rhombohedral AlGeSe₃ [R3̄] by G₀W₀@r2SCAN (with r2SCAN's spin-orbit coupling added) => minimum vertical band gap from one-shot GW with spin-orbit coupling 2.61 eV, computed ΔE_g (direct minus fundamental, SOC-corrected G0W0) 0.34 eV
alpha-PbO2-type SnO2 [Pbcn] by G₀W₀@r2SCAN (with r2SCAN's spin-orbit coupling added) => minimum vertical band gap from one-shot GW with spin-orbit coupling 3.60 eV, computed ΔE_g (direct minus fundamental, SOC-corrected G0W0) 0.00 eV